We ran DFT-r2SCAN on ScZnSn (P63/mmc) and found that its minimum over directions of the r2SCAN phonon-limited resistivity ρ at 300 K is 22.26 micro-ohm cm, its ρ_max/ρ_min over crystal directions in r2SCAN is 1.64, its phonon-limited resistivity at 77 K from the Ziman formula (r2SCAN) is 3.96 micro-ohm cm, its phonon-limited (1/ρ)(dρ/dT) at T = 300 K from r2SCAN is 0.363 % per K, its Drude relaxation time at 300 K (r2SCAN) is 35.3 fs and its Drude plasma frequency calculated with r2SCAN is 2.33 eV.

We ran DFT-r2SCAN on Li6Hg (R-3) and found that its photon-energy span of the hyperbolic band is 0.00 eV, its chroma C* is 7, its color coordinate L* is 92, its a* (CIE 1976 L*a*b*) is -1, its color coordinate b* is 7 and its lowest of the three principal plasma energies is 5.45 eV.

When lead bromochloride (R-3m) is calculated with DFT-r2SCAN, the density is 5.72 g/cm³.

When Li3Ca2Cl7 (P-1) is calculated with r2SCAN+rVV10, the heat of formation is -2.4 eV per atom.

We ran an independent-particle absorption spectrum (r2SCAN+rVV10, shifted to HSE06's gap) on K2Na2SrP2 (R-3m) and found that its photovoltaic efficiency limit for an absorber thickness of 50 nm is 15.6 %, its optical birefringence at 589 nm is 0.039, its n at 589 nm is 3.13 and its calculated absorption onset relative to the band gap is 0.14 eV.

We ran DFT-r2SCAN on HfTiTcB2 (Pmc21) and found that its intrinsic (phonon-limited) resistivity along the easy transport direction at 300 K is 7.30 micro-ohm cm, its ratio of the largest to the smallest principal resistivity is 3.82, its phonon-limited resistivity at 77 K from the Ziman formula (r2SCAN) is 1.04 micro-ohm cm, its phonon-limited (1/ρ)(dρ/dT) at T = 300 K from r2SCAN is 0.443 % per K, its Drude relaxation time at 300 K (r2SCAN) is 23.3 fs and its Drude plasma frequency calculated with r2SCAN is 3.85 eV.

When Ca5As3H (P63/mcm) is calculated with the Wannier-Mott model (on r2SCAN's masses and permittivity), the Wannier-Mott exciton radius is 29.8 Å and the Eb (Wannier-Mott) is 0.029 eV.

We ran DFT-r2SCAN on TlHCl2 (I4/mcm) and found that its r2SCAN electronic dielectric constant is 3.66.

When antimony selenobromide (P3m1) is calculated with r2SCAN+rVV10 with independent particles and r2SCAN+rVV10's gap, the high-frequency dielectric constant ε∞ in the independent-particle approximation is 10.86 and the polarization-dependent absorption edge shift is 0.12 eV.

When CsCl2F (P4/mmm) is calculated with r2SCAN+rVV10, the calculated minimum vertical gap between the valence and conduction bands is 2.92 eV.

When Sr2Cd2Zn (Immm) is calculated with r2SCAN, for the best-conducting or the mean polarisation (remark: above a zero of ε1 at 2.56 eV that is too damped to count), the energy of the first plasmon for the polarisation of highest conductivity or averaged over polarisations is 8.79 eV.

We ran r2SCAN+rVV10 on PbBi2Po4 (R-3m) and found that its calculated energy gap is 0.3 eV.

When NaLiGa4 (P6/mmm) is calculated with DFT-r2SCAN, the mean atomic volume is 19 Å³/atom.

We ran DFT-PBEsol on ScTiC2 (R-3m) (wavelength: 633, thickness: 10) and found that its color coordinate b* is 5, its chroma C* is 5, its total solar absorptance of a smooth, flat surface is 38 %, its visible light transmittance of a film 10 nm thick is 36 %, its photon-energy span of the hyperbolic band is 0.00 eV and its polarization contrast in reflectance at 633 nm is 1 points.

We ran r2SCAN, from the optical spectrum on PaRu3C (Pm-3m) and found that its free-carrier plasma energy is 3.92 eV.

When iron metagermanate (P-1) is calculated with DFT-HSE06, the calculated energy gap is 2.3 eV.

We ran r2SCAN+rVV10 on Rb3Ta2AsS11 (Cc) and found that its density is 3.96 g/cm³, its energy above the lowest-energy combination of other phases is -19 meV per atom and its cohesive energy of the solid is 4.30 eV per atom.

We ran r2SCAN+rVV10 on SnICl (Pnma) and found that its lowest optic-mode frequency ω_opt,min is 21 cm-1 and its highest zone-centre vibrational frequency including the LO shift is 248 cm-1.

When CaTh2Bi4Te (I4/mmm) is calculated with the learned potential PET-MAD, at its own relaxed structure and not DFT's, the V0 (MLIP-relaxed structure) is 32.39 Å³/atom, the formation energy ΔEf with structures relaxed and evaluated by a machine-learned interatomic potential is -0.886 eV per atom and the energy relative to competing phases from a machine-learning potential at its own optimized geometries is 72 meV per atom.

We ran r2SCAN+rVV10 on SrCd2As2 (P-3m1) and found that its electron effective mass m* is 0.09 m₀.

When HfSeS2 (P-1) is calculated with a calculation of effective masses (r2SCAN on HSE06+D3's structure, without spin-orbit coupling), the abs(Ev↑ − Ev↓) is 0.00 eV.

We ran at 0 K, r2SCAN on LaTiNbO6 (Pna21) and found that its maximum rij^S is 65.77 pm/V, its clamped Pockels figure of merit n³r maximised over direction is 924.4 pm/V and its largest clamped electro-optic figure of merit n³r/ε with ε along the field is 9.15 pm/V.

When LiInPo2 (I-42d) is calculated with DFT-r2SCAN, the minimum direct band gap in r2SCAN (starting point of the model) is 1.05 eV.

We ran DFT-PBEsol on SrPdN (P42/mmc) and found that its intrinsic (phonon-limited) resistivity along the easy transport direction at 300 K is 3.70 micro-ohm cm, its ratio of the largest to the smallest principal resistivity is 47.00, its phonon-limited electrical resistivity at 77 K from the Ziman formula is 0.69 micro-ohm cm, its temperature coefficient of the phonon-limited resistivity at 300 K is 0.42 % per K, its electron mean free time in the Drude model at 300 K is 51.6 fs and its ħω_p (PBEsol) is 4.15 eV.

We ran r2SCAN, from the optical spectrum on Pt3Ge (I4/mcm) and found that its free-carrier plasma energy is 1.88 eV.

We ran DFT-r2SCAN on AgCdVO4 (Cc) and found that its heat of formation is -1.7 eV per atom.

When KAlTe2 (C2/c) is calculated with r2SCAN+rVV10, the mean atomic volume is 35 Å³/atom.

We ran DFT-r2SCAN on CaNiAl2 (Cmcm) and found that its density is 3.40 g/cm³, its energy above the lowest-energy combination of other phases is -18 meV per atom, its cohesive energy of the solid is 3.98 eV per atom and its total DOS at the Fermi energy is 0.45 per eV per atom.

We ran r2SCAN+rVV10 on Cs2BaSnTe4 (I-42m) and found that its density is 5.04 g/cm³, its energy above the lowest-energy combination of other phases is 29 meV per atom and its cohesive energy of the solid is 3.32 eV per atom.

When Ba2PdO3 (Immm) is calculated with DFT-r2SCAN, the electron effective mass m* is 0.46 m₀.

We ran DFT-r2SCAN on InBi3 (Im-3m) and found that its density is 9.43 g/cm³, its energy above the lowest-energy combination of other phases is 95 meV per atom, its cohesive energy of the solid is 2.26 eV per atom and its total DOS at the Fermi energy is 0.59 per eV per atom.

We ran DFT-HSE06 on ilmenite sodium antimonate (R-3) and found that its calculated energy gap is 4.8 eV. In the lab, it shows a band gap of 3.6 eV (ilmenite).